ScAgZnIn (F-43m)
functional: r2SCAN
n(Sc 3d) per atom summed over filled states: 2.1
centroid of the occupied Sc 3d PDOS (EF = 0): -2.17 eV
n(Ag 4d) per atom summed over filled states: 9.7
centroid of the occupied Ag 4d PDOS (EF = 0): -5.84 eV
n(Zn 3d) per atom summed over filled states: 10
centroid of the occupied Zn 3d PDOS (EF = 0): -8.00 eV

PtS2 (platinum disulfide) (P6_3mc)
functional: r2SCAN+rVV10
n(Pt 5d) per atom summed over filled states: 8.2
Pt 5d-band center vs. VBM (occupied states): -4.09 eV
n(S 3p) per atom summed over filled states: 4.4
S 3p-band center vs. VBM (occupied states): -3.47 eV

Fe5Se4 (I4/m)
functional: r2SCAN
n(Fe 3d) per atom summed over filled states: 6.6
centroid of the occupied Fe 3d PDOS (EF = 0): -2.76 eV
n(Se 4p) per atom summed over filled states: 4.7
centroid of the occupied Se 4p PDOS (EF = 0): -3.78 eV

YPt3Sb (I4mm)
functional: r2SCAN
n(Sb 5p) per atom summed over filled states: 3.4
centroid of the occupied Sb 5p PDOS (EF = 0): -4.56 eV

GeB2O5 (P1)
functional: r2SCAN+rVV10
n(Ge 4s) per atom summed over filled states: 0.6
Ge 4s-band center vs. VBM (occupied states): -7.69 eV
n(Ge 4p) per atom summed over filled states: 1.0
Ge 4p-band center vs. VBM (occupied states): -4.36 eV
n(B 2p) per atom summed over filled states: 1.0
B 2p-band center vs. VBM (occupied states): -4.30 eV

KHgRhCl6 (P-31c)
functional: r2SCAN+rVV10
n(Cl 3p) per atom summed over filled states: 5.5
Cl 3p-band center vs. VBM (occupied states): -2.39 eV

ZrTi2Rh2In3 (Amm2)
functional: r2SCAN
n(In 5s) per atom summed over filled states: 1.1
centroid of the occupied In 5s PDOS (EF = 0): -6.22 eV
n(In 5p) per atom summed over filled states: 2.3
centroid of the occupied In 5p PDOS (EF = 0): -3.13 eV

CdSnGeAsP (P1)
functional: r2SCAN
n(Ge 4s) per atom summed over filled states: 1.6
centroid of the occupied Ge 4s PDOS (EF = 0): -8.73 eV
n(Ge 4p) per atom summed over filled states: 2.6
centroid of the occupied Ge 4p PDOS (EF = 0): -4.10 eV
n(As 4s) per atom summed over filled states: 1.6
centroid of the occupied As 4s PDOS (EF = 0): -11.27 eV

Fe4InSb12 (Im-3)
functional: r2SCAN
n(Fe 3d) per atom summed over filled states: 6.9
centroid of the occupied Fe 3d PDOS (EF = 0): -1.98 eV
n(In 5s) per atom summed over filled states: 1.7
centroid of the occupied In 5s PDOS (EF = 0): -4.14 eV
n(In 5p) per atom summed over filled states: 1.4
n(Sb 5s) per atom summed over filled states: 1.7

Y2Au4Ga3Ge (P-4m2)
functional: r2SCAN
n(Y 4d) per atom summed over filled states: 2.0
centroid of the occupied Y 4d PDOS (EF = 0): -2.47 eV
n(Au 5d) per atom summed over filled states: 9.5
centroid of the occupied Au 5d PDOS (EF = 0): -5.38 eV
n(Ga 4s) per atom summed over filled states: 1.3
centroid of the occupied Ga 4s PDOS (EF = 0): -6.91 eV

FrTi3F9 (C2/m)
functional: r2SCAN+U
n(Ti 3d) per atom summed over filled states: 2.1
centroid of the occupied Ti 3d PDOS (EF = 0): -3.82 eV
n(F 2p) per atom summed over filled states: 5.6
centroid of the occupied F 2p PDOS (EF = 0): -7.40 eV

Ni5Zn2 (Cccm)
functional: r2SCAN
n(Ni 3d) per atom summed over filled states: 8.9
centroid of the occupied Ni 3d PDOS (EF = 0): -1.86 eV
n(Zn 3d) per atom summed over filled states: 10
centroid of the occupied Zn 3d PDOS (EF = 0): -7.20 eV

YMnInSe3 (Cmcm)
functional: r2SCAN+rVV10
n(Se 4p) per atom summed over filled states: 4.7
Se 4p-band center vs. VBM (occupied states): -2.60 eV

CaYCuSi3 (Fmmm)
functional: r2SCAN
n(Y 4d) per atom summed over filled states: 2.2
centroid of the occupied Y 4d PDOS (EF = 0): -2.62 eV
n(Cu 3d) per atom summed over filled states: 9.7
centroid of the occupied Cu 3d PDOS (EF = 0): -3.89 eV
n(Si 3p) per atom summed over filled states: 3.3
centroid of the occupied Si 3p PDOS (EF = 0): -3.48 eV

La2Ni4PdGe3 (P-4m2)
functional: r2SCAN
n(La 5d) per atom summed over filled states: 2.2
centroid of the occupied La 5d PDOS (EF = 0): -2.76 eV
n(La 4f) per atom summed over filled states: 0.2
centroid of the occupied La 4f PDOS (EF = 0): -1.87 eV
n(Ni 3d) per atom summed over filled states: 8.9
centroid of the occupied Ni 3d PDOS (EF = 0): -1.84 eV

BiCdO2Br (P2_1/m)
functional: r2SCAN+rVV10
n(Bi 6s) per atom summed over filled states: 1.7
Bi 6s-band center vs. VBM (occupied states): -8.16 eV
n(Bi 6p) per atom summed over filled states: 1.5
Bi 6p-band center vs. VBM (occupied states): -3.17 eV
n(Cd 4d) per atom summed over filled states: 9.9
Cd 4d-band center vs. VBM (occupied states): -6.79 eV

Ba2NiAs2 (C2/m)
functional: r2SCAN+rVV10
n(As 4p) per atom summed over filled states: 4.4
centroid of the occupied As 4p PDOS (EF = 0): -2.25 eV

YScAg2Ge2 (P3m1)
functional: r2SCAN
n(Y 4d) per atom summed over filled states: 2.1
centroid of the occupied Y 4d PDOS (EF = 0): -2.95 eV
n(Sc 3d) per atom summed over filled states: 1.8
centroid of the occupied Sc 3d PDOS (EF = 0): -2.49 eV
n(Ag 4d) per atom summed over filled states: 9.7
centroid of the occupied Ag 4d PDOS (EF = 0): -5.91 eV

La5In2 (Ibam)
functional: r2SCAN
n(In 5p) per atom summed over filled states: 2.1
centroid of the occupied In 5p PDOS (EF = 0): -1.32 eV

HfZrPt2Sn2 (Pm)
functional: r2SCAN
n(Hf 5d) per atom summed over filled states: 2.9
Hf 5d-band center vs. VBM (occupied states): -2.43 eV
n(Zr 4d) per atom summed over filled states: 3.0
Zr 4d-band center vs. VBM (occupied states): -2.26 eV
n(Pt 5d) per atom summed over filled states: 8.9
Pt 5d-band center vs. VBM (occupied states): -3.98 eV

RbTl2NpF8 (I-4m2)
functional: r2SCAN+U
n(Np 6d) per atom summed over filled states: 1.3
Np 6d-band center vs. VBM (occupied states): -4.14 eV
n(Np 5f) per atom summed over filled states: 3.3
Np 5f-band center vs. VBM (occupied states): -1.75 eV
n(F 2p) per atom summed over filled states: 5.5
F 2p-band center vs. VBM (occupied states): -2.89 eV

Tl4CaCdO8 (R3m)
functional: r2SCAN
n(O 2p) per atom summed over filled states: 5.0
centroid of the occupied O 2p PDOS (EF = 0): -1.87 eV

C2HO2Br3 (C2/c)
functional: r2SCAN+rVV10
n(C 2p) per atom summed over filled states: 2.0
C 2p-band center vs. VBM (occupied states): -5.54 eV
n(H 1s) per atom summed over filled states: 0.4
H 1s-band center vs. VBM (occupied states): -8.05 eV
n(O 2p) per atom summed over filled states: 4.5
O 2p-band center vs. VBM (occupied states): -4.06 eV

LaIrGe (I4_1md)
functional: r2SCAN
n(La 5d) per atom summed over filled states: 2.0
centroid of the occupied La 5d PDOS (EF = 0): -2.62 eV
n(La 4f) per atom summed over filled states: 0.2
centroid of the occupied La 4f PDOS (EF = 0): -1.80 eV
n(Ir 5d) per atom summed over filled states: 8.1
centroid of the occupied Ir 5d PDOS (EF = 0): -2.62 eV